Within r²SCAN, Sc2CSe (No. 166) is found to have a net magnetic moment of 0.0 μB/atom.
Ba6In4NOF25 (No. 6) (start: r²SCAN) was studied in G0W0@r2SCAN, where its least direct gap by G0W0 from r2SCAN equals 5.00 eV and its excess of the least direct gap over the band gap by G0W0 from r2SCAN equals 0.00 eV.
Within r²SCAN, Mn3P2 (No. 155) is found to have a shear modulus of 27 GPa and a Young's modulus of 70 GPa.
Within r²SCAN, Ti3Nb2Mn6Al (No. 164) is found to have a volume of 15 Å³/atom.
Zn4SnO5 (Pmn21) was studied in r2SCAN+rVV10, where its volume equals 13 Å³/atom.
Nd2Tb4O8(O2) (No. 12) was studied in r²SCAN, where its volume equals 14 Å³/atom.
Within r²SCAN, Gd3Ni2Pb (No. 63) is found to have a net magnetic moment of 3.8 μB/atom.
Cu2MnHfS4 (No. 15) was studied in r2SCAN+rVV10, where its formation energy equals -1.0 eV/atom.